Computed values

the Pt-Pd-In compound PtPdIn (space group C2/m, no. 12) (shear strain of +3.6% between the [010] and [001] directions) was studied in PBEsol, where its density of states within about 0.2 eV of the Fermi level equals 0.334 states/eV per atom, its energy relative to the unstrained cell equals 4.412 meV/atom and its shear stress equals 2.441 GPa.

Within PBEsol, niobium vanadium nitride (NbV$_{2}$N) (space group C2/m, no. 12) is found to have a lowest optical phonon at the zone centre (negative if imaginary) of 194.7 cm⁻¹, an electron-phonon coupling constant λ of 0.397 and an electrons' mean free path at 300 K of 4.993 nm.